Calculated properties

the product complex of the gas-phase ligand exchange AlHCl2 + AlH3 → AlH2Cl + AlH2Cl (spin multiplicity 1) was studied in ωB97X-D3(BJ), where its Al-Cl distance (bond that the reaction breaks) equals 3.91 Å, its Al-Cl Mayer bond order (bond that the reaction breaks) equals 0.02, its Al-H distance (bond that the reaction breaks) equals 1.73 Å, its Al-H Mayer bond order (bond that the reaction breaks) equals 0.47, its Al-H distance (bond that the reaction forms) equals 1.73 Å and its Al-H Mayer bond order (bond that the reaction forms) equals 0.47. the product complex of the vapor-phase ligand redistribution MoH(O)2Cl + AlH3 → MoH2(O)2 + AlH2Cl (spin multiplicity 1) was studied in ωB97X-D3(BJ), where its Al-Cl distance (bond that the reaction forms) equals 2.41 Å and its Al-Cl Mayer bond order (bond that the reaction forms) equals 0.46. the transition state of the gas-phase ligand exchange Al(CH3)2Cl + Si(CH3)3(N(CH3)2) → Al(N(CH3)2)(CH3)2 + SiCl(CH3)3 (singlet path) was studied in ωB97X-D3(BJ), where its Al-Cl distance (breaking bond) equals 2.35 Å, its Al-Cl Mayer bond order (breaking bond) equals 0.50, its Si-N distance (breaking bond) equals 2.47 Å, its Si-N Mayer bond order (breaking bond) equals 0.30, its Al-N distance (forming bond) equals 1.88 Å and its Al-N Mayer bond order (forming bond) equals 0.74.